Calculated properties

We ran PW91 on LiAu in R-3m (remark: doubtful: it includes the strain energy of another functional's geometry) and found that its energy relative to the CsCl-type phase is 139.5 meV/atom.

We ran PBE on TiZn in R-3m (remark: doubtful: it includes the strain energy of another functional's geometry) and found that its energy relative to the CsCl-type phase is 155.8 meV/atom.